{"compound": "Al3Ru2", "space_group": "I4/mmm", "system": "vacancy-assisted Ca migration, on the Ru sublattice, in a pair with one Ru vacancy", "method": "r²SCAN", "magnetic moment of Ca (in the lowest state) [μB]": 0, "relaxation volume (in the lowest state) [Å³]": 12.4, "shortest Ca-Al distance (in the lowest state) [Å]": 2.64, "shortest Ca-Ru distance (in the lowest state) [Å]": 3.40}